Simulation summary

| Formula | Case | Theory | Remark | Result |
|---|---|---|---|---|
| amorphous In-Ga oxide (In:Ga = 1:5) | Ga atom (bonded to 4 O; to 5 O without the defect; 2.19 Å from the defect) at an O vacancy with one H 2.8 Å away (charge -1; as H on metal; the missing O was bonded to 3 Ga; the metals nearest to the vacant site are Ga at 1.5 Å, Ga at 1.7 Å, Ga at 2.2 Å, Ga at 3.2 Å and Ga at 3.3 Å) | r2SCAN meta-GGA | such values missed their lab check; a learned potential made the glass; metals trap two of the electrons, and in HSE06 such forms are almost never as stable as charge +1 | ⁷¹Ga NMR quadrupolar coupling parameter C_Q 23.2 MHz; EFG asymmetry parameter η 0.79 |
| a-GaZnO (Ga:Zn = 2:1) | Ga atom (bonded to 4 O; 3.34 Å from the defect) at an O vacancy (charge 0; the missing O was bonded to 2 Ga and 1 Zn; nearest metals Ga at 1.5 Å, Ga at 1.5 Å, Zn at 2.3 Å, Ga at 2.9 Å and Ga at 3.3 Å) | LAK on r2SCAN geometries | such values missed their lab check; a learned potential made the glass | ⁷¹Ga NMR quadrupolar coupling parameter C_Q -13.7 MHz |
| amorphous Ga-Zn oxide (Ga:Zn = 5:1) | Ga atom (bonded to 5 O; 3.54 Å from the defect) at an O vacancy holding two H (charge 0; as two H on metals; the missing O was bonded to 3 Ga; nearest metals Ga at 1.8 Å, Ga at 2.1 Å, Ga at 2.2 Å, Ga at 3.1 Å and Zn at 3.4 Å) | r2SCAN meta-GGA | such values missed their lab check; a learned potential made the glass | ⁷¹Ga NMR quadrupolar coupling parameter C_Q 10.6 MHz; EFG asymmetry parameter η 0.71 |
| amorphous 1:2:1 indium-gallium-zinc oxide | Ga atom (neighbours O at 1.86, 1.90 and 1.93 Å; H at 1.54 Å; nearest metal Ga at 3.21 Å; 1.54 Å from the defect) at interstitial H (charge -1; as H on metal; nearest metals Ga at 1.5 Å, Ga at 2.6 Å, Ga at 2.8 Å, Ga at 3.4 Å and Zn at 3.4 Å) | LAK on r2SCAN geometries | such values missed their lab check; a learned potential made the glass; usually not the lowest form at this charge; includes a lasting rearrangement of the glass | ⁷¹Ga NMR quadrupolar coupling parameter C_Q -28.4 MHz; EFG asymmetry parameter η 0.35 |